Computed values

compound & symmetry & functional & ΔHf [eV/atom] \\
\hline
SrPdSi & P-6m2 & r2SCAN & -0.70 \\